Computed values

PBEsol run on orthorhombic Pb2SnS3 in Immm finished: lowest optical phonon frequency at Γ (imaginary shown as negative) = -55.06 1/cm
SevenNet-l3i5 (machine-learned potential) run on orthorhombic NbWO5 in Amm2 finished: lowest optical phonon frequency at Γ (imaginary shown as negative) = -96.26 1/cm
PBEsol run on orthorhombic Cu3NbTe2S2 in Cmm2 finished: lowest optical phonon frequency at Γ (imaginary shown as negative) = 68.05 1/cm
PET-MAD-S 1.6+D3(BJ) (machine-learned potential) run on NaHS in P21/m finished: lowest optical phonon frequency at Γ (imaginary shown as negative) = 81.22 1/cm
PBE+D3(BJ) run on Hf2ZrS6 in R-3 finished: lowest optical phonon frequency at Γ (imaginary shown as negative) = 56.80 1/cm
PET-OMat-S (machine-learned potential) run on rhombohedral ordered PbS0.2Se0.8 in R-3m finished: lowest optical phonon frequency at Γ (imaginary shown as negative) = 24.80 1/cm
PBEsol run on NaIrSi3 in I4mm finished: lowest optical phonon frequency at Γ (imaginary shown as negative) = 145.7 1/cm
PBE run on CaF2-type nickel disilicide finished: lowest optical phonon frequency at Γ (imaginary shown as negative) = 297.8 1/cm
MACE-MPA-0 (machine-learned potential) run on orthorhombic ordered InSe0.5S0.5 in Pmn21 finished: lowest optical phonon frequency at Γ (imaginary shown as negative) = 34.96 1/cm
MACE-MPA-0 (machine-learned potential) run on hexagonal diamond Si in P63/mmc finished: lowest optical phonon frequency at Γ (imaginary shown as negative) = 137.0 1/cm
SevenNet-l3i5 (machine-learned potential) run on PbAuOF in P4/nmm finished: lowest optical phonon frequency at Γ (imaginary shown as negative) = -229.0 1/cm
PBEsol run on In2GaP3 in I-4m2, -3% biaxial strain in the (001) plane, other dimensions held finished: lowest optical phonon frequency at Γ (imaginary shown as negative) = 52.65 1/cm
GFN1-xTB (tight binding) run on trigonal Ga2AlAs3 in P3m1, uniaxial [11-20] strain of +2%, laterally clamped finished: lowest optical phonon frequency at Γ (imaginary shown as negative) = 44.09 1/cm
GFN1-xTB (tight binding) run on SnSiGe2 in P-4m2, -1% uniaxial strain along [100] finished: lowest optical phonon frequency at Γ (imaginary shown as negative) = 47.87 1/cm
PBEsol run on Fe2CoPd in P4/mmm, on the lattice of Fe2CoNi finished: lowest optical phonon frequency at Γ (imaginary shown as negative) = 192.3 1/cm
PET-OMat-S (machine-learned potential) run on hexagonal InAlO3 in P63/mmc, under uniaxial strain of +1% in the [0001] direction finished: lowest optical phonon frequency at Γ (imaginary shown as negative) = 90.04 1/cm